1. hafnium cobalt zinc germanide HfCo$_{4}$Zn$_{2}$Ge in P4/mmm, lattice fixed to that of HfRu$_{4}$Zn$_{2}$Ge: MACE-MPA-0 (machine-learned potential) elastic constant C$_{44}$ 50.79 GPa, polycrystalline Poisson's ratio ν (Hill average) 0.304, longitudinal wave speed c$_{L}$ in a polycrystal 3.715 km s⁻¹, transverse elastic wave velocity in the polycrystal 1.971 km s⁻¹, Θ$_{D}$ (elastic) 267.7 K
2. yttrium scandium aluminum nitride YSc$_{2}$Al$_{2}$N$_{5}$ in I4/mmm: PET-OMat-S (machine-learned potential) (remark: without LO-TO splitting) highest Γ-point phonon frequency 752 cm⁻¹
3. ZrTiFe2Ir2Al2 in P-4m2: DFT (r2SCAN) formation energy from the elements -0.73 eV atom⁻¹
4. F1 La1 Nb2 Ni1 O7 in P4/mmm: MS-PBEl magnetic moment per atom 0.17 μB/atom
5. La2NiO4 in Cmce: DFT-PBEsol formation energy from the elements -2.72 eV atom⁻¹
6. V2TeSe6 in C2/m: r2SCAN+rVV10 atomic volume 23.4 Å^3/atom
7. Nb$_{2}$V$_{2}$PdIn intermetallic in Cmm2, -2.4% strain along the [010] axis, no transverse cell relaxation: DFT (r2SCAN) mean nearest-neighbour distance 2.652 Å, shortest Pd–neighbor distance in the first coordination shell 2.669 Å, largest Pd–ligand distance in the first coordination shell 3.368 Å
8. As3 Ga2 In4 P3 in P-4m2: DFT (r2SCAN) atomic volume 25.1 Å^3/atom
9. Li2 Na2 O2 S2 Ti1 in C2/m, at 16 GPa: TASK onset of the high-absorption region (α ≥ 10/μm) 2.112 eV, reflectance R at λ = 589 nm 24.39 %, refractive index at 589 nm 2.872, Im(ñ) at 589 nm 0.450, refractive index at 193 nm 1.679, Im(ñ) at 193 nm 0.739
10. CI3F in Pnma: r2SCAN+rVV10 computed bandgap 1.97 eV
11. RhFe$_{7}$ intermetallic in Fm-3m: DFT-PBEsol (remark: doubtful: a reported test of magnetic order or of stability may not show what is said of it) magnetic moment per atom 0.40 μB/atom
12. LaZnGa3 in I-4m2, +1.8% shear strain between [100] and [001]: DFT-PBEsol electronic DOS in a window of about ±0.2 eV centered on the Fermi energy 0.271 states/eV per atom, energy relative to the unstrained structure -0.038 meV per atom, σ$_{shear}$ 0.291 GPa
13. barium bismuth iodide Ba$_{2}$BiI in R-3m: GW (G₀W₀@r2SCAN) computed bandgap 1.89 eV
14. Cd2 Hg2 S1 Te3 in P3m1, -0.5% (0001) biaxial strain: hybrid DFT (HSE06) atomic volume 32.7 Å^3/atom
15. Bi3 Sb1 Te6 in R-3m, R-3m chemical order, 0% hetero-pairs: rev-vdW-DF2 formation energy from the elements -0.20 eV atom⁻¹
16. Ge1 Ni1 Rh1 Si3 in P2/m: DFT (LDA) computed bandgap 0.00 eV